Computed values

## O-transfer step from adsorbed CH2CHCH2O to the Ru(0001) surface, CH2CHCH2O* → CH2CHCH2* + O*
r2SCAN+rVV10//rev-vdW-DF2 results
remark: the same calculation in rev-vdW-DF2 missed its lab check
ETS − EIS, with the adsorbed reactant as initial state: 0.69 eV

## H-transfer step from adsorbed CH3C(CH3)OH to the Mo(110) surface, CH3C(CH3)OH* → CH3C(CH2)OH* + H*
optB88-vdW//rev-vdW-DF2 results
remark: the same calculation in rev-vdW-DF2 missed its lab check
ETS − EIS, with the adsorbed reactant as initial state: 0.45 eV